Computed values

MgIn in contact with GaN (10-10) by r2SCAN → interface energy E_int 0.67 J/m2
L21 Co2FeGa (111)/trigonal HfS2 (0001) by r2SCAN+rVV10 (remark: this method failed a lab check: work of separation) → interfacial work of separation 1.51 J/m2
Ga0.7Al0.3O0.91N0.39 on InAlAs2 by r2SCAN (remark: a learned potential made the glass; this method failed its lab check) → gate insulator density ρ_ins 4.354 g/cc, ε_∞ of the gate dielectric 3.666
Pb (001) deposited on rock salt-type MgO (110) by r2SCAN+rVV10 (remark: this method failed a lab check: a work of adhesion's change between two substrates) → interfacial work of separation 0.78 J/m2, W_ad (capped at 2γ_metal) 0.78 J/m2, contact angle 47 deg; vs measured: Pb on MgO: work of adhesion 0.57 J/m² ((100) face, solid metal particles, ultrahigh vacuum, adsorption calorimetry)
fcc Pd (111)/orthorhombic BeSiN2 (100) by r2SCAN+rVV10 (remark: this method failed a lab check: work of separation) → interfacial work of separation 3.01 J/m2
La on AlAs(110) by r2SCAN → interface energy E_int -2.24 J/m2
Ag (001) deposited on B-type pentoxide-type Nb2O5 (111) by r2SCAN+rVV10 (remark: this method failed a lab check: a work of adhesion's change between two substrates) → interfacial work of separation 0.73 J/m2, W_ad (capped at 2γ_metal) 0.73 J/m2, contact angle 116 deg
hexagonal Be (0001)/TiSi2 (001) (Fddd) by r2SCAN+rVV10 → interfacial work of separation 2.80 J/m2, minimum interfacial distance 2.20 Å, contact potential difference V_CPD 1.68 eV
Ga in place of Si at the interface of Er3Si5(11-21) on Si(001), 1.69×10¹⁴ per cm² by HSE06 (remark: an idealized interface; the same calculation in r2SCAN failed its lab check) → substitutional impurity energy in the bulk of the silicon, referenced to the principal interfacial site 1.36 eV, energy difference ΔE (substitutional site in the 3rd Si atomic plane minus main interfacial site) 0.99 eV, ΔE vs. main interface site (Si site, 3rd atomic layer of Er3Si5) 0.00 eV, E(interstitial at interface) − E(main interface site) 0.03 eV, energy at the Si site in bulk Er3Si5 relative to the main interface site 0.18 eV
TaNi3 in contact with InGaP2 (110) by r2SCAN with HSE06 band edges (remark: this method failed its lab check) → Φ_Bn 0.82 eV, Φ_Bp 0.91 eV
IrSi in contact with Si (110), with H segregation by r2SCAN → interface energy E_int 1.14 J/m2
orthorhombic Ag3PSe4 (010)/orthorhombic YF3 (101) heterostructure by r2SCAN+rVV10 with HSE06 band edges → valence band offset ΔE_v (positive if lower in YF3) 4.86 eV, conduction band offset ΔE_c (positive if lower in YF3) -4.13 eV
NaCl-type NdTe (100)/cubic LaSn3 (100) by r2SCAN+rVV10 → interfacial work of separation 1.22 J/m2, minimum interfacial distance 3.20 Å, contact potential difference V_CPD -0.86 eV
cubic PtSn2 (111)/rhombohedral InSe (0001) by r2SCAN+rVV10 (remark: this method failed a lab check: work of separation) → interfacial work of separation 0.31 J/m2
orthorhombic CrB (010)/cubic SrZrO3 (100) by r2SCAN+rVV10 (remark: this method failed a lab check: work of separation) → interfacial work of separation 3.75 J/m2
orthorhombic Cu2GeTe3 (010)/cubic Ag3PO4 (110) by r2SCAN+rVV10 → minimum interfacial distance 2.03 Å, interface dipole potential -0.73 eV